Computed values

1. 4H-silicon carbide, boron incorporated on the carbon sublattice, 4H polytype, charge +1, spin 1, on the quasi-cubic site of C, about Cs symmetry, nucleus: Si with 4 C at 1.88 to 1.90 Å, 4.77 Å from the atom with the most spin, mean of 2 alike: PBEsol on HSE06 geometries (remark: the ground state is unsure; the isotropic part lacks core polarization) ²⁹Si a_iso 2.78 MHz, axial spin-dipolar term b of the ²⁹Si A-tensor (A∥ = a_iso + 2b) -1.44 MHz
2. free-standing (001) slab of polar orthorhombic (Pca21) HfO2 with 12 cation layers, polar axis c, with 2 H2O taken up on each face and 1 × (H⁺ taken off on the positive face and H⁺ added on the negative face) per 26 Å² cell: one-shot HSE06 on r2SCAN+rVV10 orbitals and geometries (remark: not checked against measurements; rough, as the bare film leaves this phase) H2O uptake energy per cell with respect to the clean slab (negative values favor uptake) -5.122 eV
3. a-InGaZnO4 obtained at a quenching rate of 3 K ps⁻¹, In atom (bonded to 6 O at 1.99 to 2.52 Å), defect-free, quenched sample 8: LAK on r2SCAN geometries (remark: such values missed their lab check, which had only other elements; a learned potential made the glass) quadrupole coupling constant C_Q of ¹¹⁵In -363 MHz
4. free-standing (101) slab of nonpolar orthorhombic (Pbcn) ZrO2 with 8 cation layers, indexed on a 5.0 × 5.6 × 5.2 Å cell, with 2 H2O taken up on each face per 41 Å² cell: r2SCAN+rVV10 (remark: not checked against measurements; the Pbcn crystal isn't quite a minimum; it may have no barrier to the lower form; only metastable) d_1,2 (cation layers numbered from the surface, mean of both surfaces) 1.555 Å, d_2,3 (cation layers numbered from the surface, mean of both surfaces) 1.929 Å, d_3,4 (cation layers numbered from the surface, mean of both surfaces) 1.692 Å, d_4,5 (cation layers numbered from the surface, mean of both surfaces) 1.905 Å
5. surface reaction CHCHCHCHCCHC_ads → CCHCHCHCCHC_ads + H_ads on single-crystal Ru(10-11): optB88-vdW//rev-vdW-DF2 (remark: not checked against measurements) reaction energy with each species adsorbed separately -0.57 eV
6. reaction SiN(CH3)2* → N(CH3)2* + Si* on Si/Ti-terminated C54-TiSi2(131) (axes a < b < c): optB88-vdW//rev-vdW-DF2 (remark: not checked against measurements) reaction energy with each species adsorbed separately 0.05 eV
7. Rh_Pt in free-standing monolayer 1T-PtS2: DFT-HSE06 (remark: a hybrid suits the metal reservoir poorly; a lower bound, as the guest's own compounds aren't counted; not checked against measurements) neutral defect formation energy (Pt-rich, Rh from fcc Rh) 0.64 eV, neutral defect formation energy (S-rich, Rh from fcc Rh) -0.80 eV
8. the gas-phase dissociation MoCl2(NCMe)2⁺ → MoCl(NCMe)2⁺ + Cl, NCMe: acetonitrile: ωB97M-V//ωB97X-D3(BJ) (remark: not checked against measurements) D(0 K) 3.45 eV
9. cubic boron nitride, tantalum incorporated on the boron sublattice: DD-RSH-CAM zero-phonon energy for electron capture at a centre of charge +2 3.66 eV, lattice reorganization energy λ (e⁻ capture, initial q = +2) 0.51 eV, avg. phonon energy (e⁻ capture at q = +2) 132 meV, lower-bound estimate of the Huang–Rhys parameter S for electron trapping in charge state +2 3.9, classical nonradiative multiphonon (NMP) barrier for electron capture in charge state +2 4.89 eV, PL band maximum ħω_max for radiative capture of a CBM electron in charge state +2 3.16 eV
10. zincblende indium phosphide (F-43m), silicon incorporated on the phosphorus sublattice, charge -1, no free-carrier scattering: r2SCAN + T-matrix and Boltzmann transport (remark: this method missed its lab check on dopants that give free carriers; the defect's scattering is probably a little low; the change in the bonds probably reaches beyond the atoms calculated) lattice thermal conductivity at 300 K for a defect concentration of 1 × 10¹⁷ cm⁻³ 64.2 W m⁻¹ K⁻¹, 300 K lattice thermal conductivity at a defect density of 1E18 cm-3 64.0 W m⁻¹ K⁻¹, κL at 300 K with 1 × 10¹⁹ defects/cm³ 62.0 W m⁻¹ K⁻¹, lattice heat conductivity for 1 × 10²⁰ defects per cubic centimetre at 300 K 49.4 W m⁻¹ K⁻¹, lattice thermal conductivity at 300 K for a defect concentration of 1 × 10²¹ cm⁻³ 26.5 W m⁻¹ K⁻¹
11. Re on Hf's site beside a vacancy of S in free-standing monolayer 1T-HfS2: r2SCAN+rVV10 (remark: such values missed their lab check) (0/-) level relative to the valence band maximum 1.43 eV, (0/-) level's depth below the conduction band minimum 0.19 eV, (0/-1) transition level referenced to vacuum -5.28 eV
12. Zn-for-Al substitution at the (21-30) 180° domain wall of wurtzite-structure AlN, an IDB* with a kink every 2½ cells, whose step moves those kinks, charge -1, one defect per 82 Å² of wall: r2SCAN on r2SCAN+rVV10 geometries (remark: not checked against measurements; uncorrected for its images' field, which can attract the wall) Eb (wall step through the defect, easier direction) 0.937 eV, domain-wall step barrier through the defect, harder direction 0.943 eV, overall activation energy for the domain wall to cross the defect, easier direction 1.173 eV, largest overall uphill energy for the domain wall to get past the defect, harder of the two directions 1.198 eV
13. F-terminated Si(100)-(2×1) (one F per dimer atom), etch step (*Si)2(*SiF)Si• + CF3I(g) → (*Si)2(*SiF)SiI + CF3(g) (the dangling bond taking I from CF3I), 1.18 nm² cell: r2SCAN+rVV10 (remark: not checked against measurements) ΔE (separated reactants → separated products) -0.61 eV, final-state energy relative to the separated reactants (products still adsorbed) -0.75 eV, desorption energy E_des of the volatile product 0.14 eV
14. gas-phase dissociative electron attachment e⁻ + Si(NH2)(OMe)2 → Si(NH2)(OMe)⁻ + OCH3: B2GP-PLYP-D3(BJ)//ωB97X-D3(BJ) (remark: not checked against measurements) thermochemical threshold at 0 K 3.38 eV
15. Au(111) with 3.4 F per nm² on its terrace, etch step *AuF2 + *F → AuF3(g) (the Au is an adatom, and takes F from the terrace), 1.16 nm² cell: transition-state theory on RPBE//r2SCAN+rVV10 (remark: not checked against measurements; a higher saddle may lie on the way; the products lie above the transition state) log10 of the first-order rate constant k (s⁻¹) for crossing the barrier at 25 °C -0.1, log10 of the first-order rate constant k (s⁻¹) for crossing the barrier at 250 °C 5.1, log10 of the first-order rate constant k (s⁻¹) for crossing the barrier at 600 °C 7.8
16. rutile-phase TiO2 with 1 substitutional Hf on the Ti sublattice per 8-formula-unit supercell, (110) film at -2% biaxial strain, space group C2/m, the ideal rutile cell's axes a ≤ b: r2SCAN+rVV10 (remark: not checked against measurements; for one orientation of the dopants) cell parameter a 4.601 Å, unit-cell edge length b 4.601 Å, lattice parameter c 2.927 Å, volume per formula unit 30.98 Å^3, maximum deviation of the cell angles from 90° 1.3 deg
17. thermal ALD of RuSi on Ru/Si-terminated CsCl-type RuSi(110) from Ru(C6H6)(chd), then SiH3Cl, doses: 10 Pa for 2 s then 100 Pa for 10 s, with 5 s purges, chd: 1,3-cyclohexadiene: a mean-field microkinetic model on r2SCAN+rVV10//rev-vdW-DF2 (worse than guessing on published processes) (remark: this model missed its lab check; growth from the precursor alone may be false; the model has no sink for the precursor's carbon, so any that stays limits growth; some by-products' volatility is assumed; saturation is unsure, as dense layers rebuild the surface; no growth of RuSi, with solid C favoured; that may be false, as this functional puts deposition too far uphill) net Ru loading per cycle at T = 100 °C 0.00 atoms/nm², net Si loading per cycle at T = 100 °C 0.00 atoms/nm², net Ru loading per cycle at T = 200 °C 0.00 atoms/nm², net Si loading per cycle at T = 200 °C 0.00 atoms/nm², net Ru loading per cycle at T = 300 °C 0.00 atoms/nm², net Si loading per cycle at T = 300 °C 0.00 atoms/nm²
18. one CH4 molecule on freestanding N-doped porous graphene (pore of one missing six-atom ring, 6 substitutional N atoms at the rim), dissociated and chemisorbed: r2SCAN+rVV10 (remark: one such state, which may not be the lowest) out-of-plane distance of the mass center from the middle plane of the sheet 1.11 Å, in-plane c.m. offset from the middle of the defect 1.34 Å, Bader charge of the molecule's atoms together 1.05 e, closest H(molecule)···N(sheet) contact 1.02 Å, closest C(molecule)···N(sheet) contact 1.48 Å, longest C-H distance between the molecule's formerly bonded atoms 3.680 Å
19. (Ga, Lu)-codoped w-AlN with Ga on 8.33% and Lu on 8.33% of cation sites, stress-free, one quasi-random Al40Ga4Lu4N48 cell: DFT (LDA) static k value perpendicular to the c-axis at fixed strain 8.67, static relative permittivity εr along c at constant strain 10.25
20. first transition state for hydrolysis of the Si-Sn bond of the SiGeSn cluster model SiF3-SnH3 in aqueous solution, 3 further explicit waters, in pure water, associative path; at this point: Si-O forms: ωB97M-V/SMD//B3LYP-D4 Wiberg bond order (WBO) of the silicon–tin bond to the leaving group 0.90, central Si atomic charge (IAO) 1.57 e, IAO-derived partial atomic charge on the Sn being displaced 0.48 e, Wiberg index for the partially formed Si-O bond 0.24
21. aqueous cleavage of the Si-O bond of Si(OH)2-O in the ring Si(OH)2O(SiH2O) (a cluster model of strained SiO2) by HF with H3O⁺, 3 further explicit waters, etchant at 1 mol/L, its parts already together, associative path: DLPNO-CCSD(T)/CBS//B3LYP-D4 plus ωB97M-V/SMD solvation (remark: this method missed its lab check) Gibbs free energy barrier at 25 °C (largest rise from the reactants or any preceding minimum) 42.4 kJ/mol, per-bond log10 TST rate (rate in s⁻¹) for 1 M preassociated etchant at T = 25 °C 5.4
22. amorphous gallium-zinc oxide (1:1 Ga:Zn), Ga atom (bonded to 5 O; 3.73 Å from the defect) at an O vacancy (charge 0; the missing O was bonded to 1 Ga and 3 Zn; nearest metals Ga at 1.6 Å, Zn at 1.8 Å, Zn at 2.5 Å, Zn at 2.7 Å and Ga at 3.6 Å): DFT-r2SCAN (remark: not checked against measurements; a learned potential made the glass; with the core hole its sign may differ) initial-state Ga 1s binding energy relative to the average for gallium in the defect-free film -0.07 eV, initial-state chemical shift of the Ga 1s XPS binding energy from the same atom's defect-free value -0.10 eV
23. amorphous SiOCN with 11% H (modelled as Si40O40N18C10H14), reaction Si-N + NH3 → Si-NH2 + H-N of one molecule with one Si-N bond, mean over 3 typical bonds: PBE0-D3(BJ) on r2SCAN+rVV10 geometries (remark: barely checked against measurements; the glass is a bond-switching model; probably about 0.2 eV too low, to judge by coupled cluster on molecules; at some sites the attacked bond doesn't fully break; at some sites a higher saddle may lie on the way; at some sites it includes the molecule's move from another atom, where it may react more easily) activation energy relative to the molecule's lowest-energy state next to the bond 2.62 eV
24. nickel monosilicide (NiSi) (Pnma), interstitial gallium (Ga_i) diffusion, axes b < a < c: DFT-r2SCAN (remark: not checked against measurements) Em along [010] 1.35 eV, in-plane migration barrier, (100) plane 1.72 eV, 3D migration barrier 1.86 eV, highest saddle-point energy along the Ga diffusion path relative to bulk Ga 4.08 eV